- tetragonal CuInSiTe4 (space group I-4): DFT (LDA) E_form -0.13 eV per atom
- orthorhombic Sc2PdCuAl4 (space group Amm2): PET-MAD-S 1.6 (machine-learned potential) (remark: without LO-TO splitting) highest optical phonon frequency at Γ 371 cm-1
- tetragonal HfGeO4 (space group I4_1/a): DFT-r2SCAN mean clamped-ion dielectric constant 4.338, zero-frequency electronic refractive index (directional average) 2.083, birefringence (ne − no) -0.059
- hexagonal TaVB4 (space group P6/mmm), superlattice period 1 + 1: HISS+SOC calculated bandgap energy 0.00 eV
- rhombohedral ScNaS2 (space group R-3m): DFT-HSE06 calculated bandgap energy 2.29 eV
- In3P2As (space group P-4m2): GFN1-xTB (tight binding) mean atomic volume 27.0 Å³/atom
- monoclinic SrCO3 (space group C2/m), at the lattice parameters of BaCO3: TASK calculated min. direct gap 6.463 eV
- orthorhombic Y2GeSi2 (space group Immm): HSE12s lowest zone-center optical phonon frequency (negative if imaginary) 86.77 cm-1
- tetragonal Ti2Ir (space group I4/mmm): DFT-PBEsol lowest zone-center optical phonon frequency (negative if imaginary) 177.4 cm-1
- monoclinic SrCa4CdTe6 (space group C2/m): HISS+SOC calculated min. direct gap 2.255 eV, hole effective mass mh* harmonically averaged over directions 0.352 mₑ
- Sc3BC3 (space group P4/mmm): PET-OMAD-S (machine-learned potential) mean atomic volume 12.0 Å³/atom
- tetragonal GdMnFeSi2 (space group I-4m2): DFT-HSE06 DOS within ~0.4 eV of EF 0.275 states/eV per atom, spin polarisation of the electronic states near the Fermi level -28.08 %, maximum atom-resolved spin moment 7.036 μ_B
- monoclinic Sr2MnZnO2Se2 (space group Cm): DFT-HSE06 E_form -1.97 eV per atom
- hexagonal Na2AgAuTe2 (space group P-6m2): DFT-PBEsol lowest zone-center optical phonon frequency (negative if imaginary) -25.21 cm-1
- tetragonal HfTaMo2 (space group P4/mmm): WC E_form -0.08 eV per atom
- cubic Sc4Si3 (space group I-43d): DFT-PBEsol DOS within ~0.4 eV of EF 0.519 states/eV per atom, Voigt–Reuss–Hill shear modulus 56.51 GPa, modulus of elasticity (Hill average) 140.6 GPa, elastic stiffness coefficient c11 197.0 GPa, elastic stiffness coefficient c12 38.87 GPa, elastic stiffness coefficient c44 45.00 GPa
- tetragonal Pt4Pd3In (space group I4/mmm), at the lattice parameters of Pt4Pd3Al: DFT-PBEsol (remark: without LO-TO splitting) highest optical phonon frequency at Γ 235 cm-1
- tetragonal TaZnAl2 (space group I-4m2): LAK E_form -0.21 eV per atom
- CaSn2Te3 (space group P-3m1): DFT-r2SCAN E_form -0.78 eV per atom
- rhombohedral CsCaN3O6 (space group R3): DFT-PBEsol E_form -1.13 eV per atom
- orthorhombic SrCaCuGa (space group Amm2): DFT-PBEsol compression modulus 32 GPa
- trigonal In4Al2PSb5 (space group P3m1), -1.5% biaxial strain parallel to (0001): PET-OMat-S (machine-learned potential) (remark: without LO-TO splitting) highest optical phonon frequency at Γ 313 cm-1
- AlB2N3 (space group Cm), at 10 GPa: HSE06+BSE ground-state direct-exciton binding energy 0.351 eV, E_opt (first bright exciton) 4.186 eV, 589 nm refractive index with excitonic contributions included 2.310
- trigonal ZrTi3O2S2 (space group P3m1): SevenNet-0 (machine-learned potential) (remark: doubtful: it relaxed to a cell whose proportions differ from the given one's by over 8%) mean atomic volume 13.0 Å³/atom